- AgInSe₂ (space group R-3m), -1% uniaxial strain along [11-20]: r2SCAN cell parameter a 3.964 Å, cell parameter along the c axis 19.96 Å, theoretical density 7.027 g/cm3, average Poisson strain 0.329 % [experiment: AgInSe2 (α-NaFeO2 type, R-3m): a = 3.947, c = 19.884 Å (300 K, high-pressure phase, metastable at 1 bar); unstrained AgInSe2 (chalcopyrite, I-42d): density = 5.81 g/cm³ (X-ray)]